Computed values

When the reaction Si2H6(g) → SiH3* + SiH3* (dissociative adsorption) at two bonded surface atoms (bare Si and bare Si) on otherwise H-terminated Si(110) (in-plane supercell area 1.25 nm²) is calculated with transition-state theory on HSE06-D3(BJ)//r2SCAN+rVV10 (remark: r2SCAN+rVV10 missed its lab check on barriers), the log₁₀ of the first-order rate constant for reaction from the adsorbed state, in s⁻¹, at 800 °C is 10.8 and the log₁₀ of the first-order rate constant for reaction from the adsorbed state, in s⁻¹, at 1000 °C is 11.0.
When the reaction Rh(CO)* → Rh* + CO* on Rh(111) precovered with 7.9 O per nm² (1.01 nm² cell) is calculated with r2SCAN+rVV10//rev-vdW-DF2 (remark: the same calculation in rev-vdW-DF2 missed its lab check on clean surfaces' barriers; the layer rearranges into a higher form than its reference, and a lower one may exist; the search may have missed a lower arrangement of the layer; the slab's lower magnetic state isn't used), the reaction barrier measured from the adsorbed reactant is 0.62 eV, the reverse activation barrier from the separately adsorbed products is 0.76 eV and the transition-state energy relative to that on the clean surface, both referenced to the gas phase is 1.45 eV.